Calculated properties

| Compound | Symmetry | System | Functional | Remark | Result |
|---|---|---|---|---|---|
| KNaP2O6 | P1 | - | r2SCAN+rVV10 | - | enthalpy of formation -2.44 eV/atom |
| Ba2ScO3F | I4mm | - | r2SCAN | - | volumetric mass density 5.52 g/cc; formation energy ΔE_cp relative to the most competing phases -15 meV/atom; crystal binding energy relative to isolated atoms 6.05 eV/atom |
| LuSCl | Pmmn | - | r2SCAN+rVV10 | - | magnetic moment per atom 0.00 Bohr magnetons per atom |
| TlCu2Se2 | I4/mmm | - | linear response in PBEsol | - | electron-phonon coupling parameter λ_el-ph 0.28 |
| Zn3WO6 | R3 | - | an optimally tuned hybrid (PBE-based, with a spin-orbit correction) | - | calculated energy difference ΔE_g between the smallest direct and fundamental band gaps using the optimally tuned (OT) hybrid 0.00 eV |
| Y2CI2 | P-3m1 | - | r2SCAN with spin-orbit coupling | - | E_g (r2SCAN+SOC) 0.57 eV; r2SCAN topological gap 0.00 eV |
| Li2Sr2As2Te | R-3m | gap: own, wavelength: 589, thickness: 500 | PBE with independent particles and PBE's gap, at 589 nm | - | refractive index n (λ = 589 nm) 3.30; double refraction for 589 nm light 0.012 |
| LuGa2 | P6/mmm | - | r2SCAN | - | average volume per atom 19.6 Å^3/atom |
| SmCo2P2 | I4/mmm | - | PBEsol, harmonic | - | minimum PBEsol ω_opt at Γ (< 0 if imaginary) 153 1/cm; GGA-PBEsol frequency of the top Gamma-point phonon excluding the LO shift 376 1/cm; PBEsol frequency of the softest cell-doubling mode (negative values denote imaginary modes) 108 1/cm; largest imaginary phonon frequency from PBEsol (shown as negative, 0 if none) 0 1/cm; highest phonon frequency calculated with PBEsol 402 1/cm; PBEsol mean phonon frequency ⟨ω⟩ 240 1/cm |
| TbTe | P63/mmc | - | r2SCAN | 4f moments left out | magnetic moment per atom 0.00 Bohr magnetons per atom |
| Na2Zn2AsP | P-6m2 | - | an independent-particle absorption spectrum (r2SCAN+rVV10, shifted to HSE06's gap) | - | double refraction for 589 nm light 0.822; refractive index n (λ = 589 nm) 3.46; calculated optical absorption edge minus bandgap 0.06 eV |
| Ru4AlSi3 | R3 | - | r2SCAN | - | volumetric mass density 8.14 g/cc; formation energy ΔE_cp relative to the most competing phases 74 meV/atom; crystal binding energy relative to isolated atoms 6.00 eV/atom; D(E_F) 0.32 per eV per atom |